DFT results

[r2SCAN+rVV10] GeNiO3 [No. 155]: highest spin magnetic moment among all atomic sites = 1.664 μB